Calculated properties

Y4Co3Zn (space group Pmm2) / DFT-PBEsol / net magnetization 0.15 μ_B/atom